Computed values

Task: estimate the r²SCAN-D4//ωB97X-D3(BJ) result for the homogeneous gas-phase protolytic reaction between TaI5 and HBr producing TaBrI4 and HI (remark: the same calculation in ωB97M-V missed its lab check on transition metals' reaction enthalpies).
Answer: reaction enthalpy ΔHr (298 K) -16.0 kJ/mol

Q: What does PW6B95-D3(BJ)//ωB97X-D3(BJ) give for the gas-phase protolysis Co(tmeda)Cl2 + HN(CH3)2 → Co(N(CH3)2)(tmeda)Cl + HCl (tmeda: tetramethylethylenediamine) (remark: the same calculation in ωB97M-V missed its lab check on transition metals' reaction enthalpies)?
A: The reaction enthalpy ΔHr (298 K) is 131.9 kJ/mol.

Task: estimate the ωB97M-V//ωB97X-D3(BJ) result for the homogeneous gas-phase protolytic reaction between InF3 and H2O2 producing In(OOH)F2 and HF.
Answer: reaction enthalpy ΔHr (298 K) 23.1 kJ/mol, Gibbs free energy of reaction at 100 °C and 1 bar 24.8 kJ/mol, Gibbs free energy of reaction at 200 °C and 1 bar 25.4 kJ/mol, Gibbs free energy of reaction at 300 °C and 1 bar 25.8 kJ/mol and Gibbs free energy of reaction at 400 °C and 1 bar 26.2 kJ/mol

Q: What does PBE0-D3(BJ)//ωB97X-D3(BJ) give for the gas-phase abstraction Cu(iPr-amd) + NH2 → Cu(CH3CH(CH3)NC(CH2)NCH(CH3)CH3) + NH3 (iPr-amd: N,N'-diisopropylacetamidinate) (remark: the same calculation in ωB97M-V missed its lab check on transition metals' reaction enthalpies)?
A: The reaction enthalpy ΔHr (298 K) is -46.6 kJ/mol.

Q: What does ωB97M-V//ωB97X-D3(BJ) give for the gas-phase protolysis ScCp2Cl + CH3CH2OH → Sc(CH3CH2O)Cp2 + HCl (remark: this method missed its lab check on transition metals' reaction enthalpies)?
A: The reaction enthalpy ΔHr (298 K) is 50.7 kJ/mol, the Gibbs free energy of reaction at 100 °C and 1 bar is 63.5 kJ/mol, the Gibbs free energy of reaction at 200 °C and 1 bar is 67.4 kJ/mol, the Gibbs free energy of reaction at 300 °C and 1 bar is 71.2 kJ/mol and the Gibbs free energy of reaction at 400 °C and 1 bar is 75.1 kJ/mol.

Task: estimate the PBE0-D3(BJ)//ωB97X-D3(BJ) result for the gas-phase protolysis SiH2IOCH3 + CH3OH → SiH2(OCH3)2 + HI.
Answer: reaction enthalpy ΔHr (298 K) -16.0 kJ/mol

Task: estimate the PW6B95-D3(BJ)//ωB97X-D3(BJ) result for the gas-phase insertion SnCl2 + SiHCl → Sn(SiHCl2)Cl.
Answer: reaction enthalpy ΔHr (298 K) -154.7 kJ/mol

Task: estimate the r²SCAN-D4//ωB97X-D3(BJ) result for the insertion reaction WOCl4 + SiHCl → WO(SiHCl2)Cl3 in the gas phase (remark: the same calculation in ωB97M-V missed its lab check on transition metals' reaction enthalpies).
Answer: reaction enthalpy ΔHr (298 K) -222.3 kJ/mol

Q: What does CCSD(T)//ωB97X-D3(BJ) give for the homogeneous gas-phase protolytic reaction between GeH3OCH3 and CH3OH producing GeH2(OCH3)2 and H2?
A: The reaction enthalpy ΔHr (298 K) is -39.8 kJ/mol.

Q: What does r²SCAN-D4//ωB97X-D3(BJ) give for the gas-phase ligand exchange Ta((CH3)3CN)(N(CH3)2)3 + BCl3 → Ta((CH3)3CN)(N(CH3)2)2Cl + BCl2N(CH3)2 (remark: not checked against measurements)?
A: The reaction enthalpy ΔHr (298 K) is -159.5 kJ/mol.

Task: estimate the CCSD(T)//ωB97X-D3(BJ) result for the gas-phase protolysis InF3 + PH3 → In(PH2)F2 + HF.
Answer: reaction enthalpy ΔHr (298 K) -34.9 kJ/mol

Q: What does ωB97M-V//ωB97X-D3(BJ) give for the gas-phase ligand exchange MoO2F2 + Al(N(CH3)2)3 → MoO2(N(CH3)2)F + Al(N(CH3)2)2F (remark: not checked against measurements)?
A: The reaction enthalpy ΔHr (298 K) is -84.7 kJ/mol, the Gibbs free energy of reaction at 100 °C and 1 bar is -93.7 kJ/mol, the Gibbs free energy of reaction at 200 °C and 1 bar is -96.0 kJ/mol, the Gibbs free energy of reaction at 300 °C and 1 bar is -98.3 kJ/mol and the Gibbs free energy of reaction at 400 °C and 1 bar is -100.6 kJ/mol.